DFT results

| Crystal | Space group | Case | Theory | Remark | Result |
|---|---|---|---|---|---|
| Zr₂Ti₃Si₄ | #14 | In_Si (next to 1 Si, 5 Ti and 3 Zr), 1/16 substitution | r²SCAN+SOC | - | density of states within about 0.4 eV of the Fermi level 0.613 states/eV per atom |
| YScCSe | #160 | - | EV93 | doubtful | mean electronic relative permittivity 14.56; long-wavelength refractive index (mean over directions) 3.816 |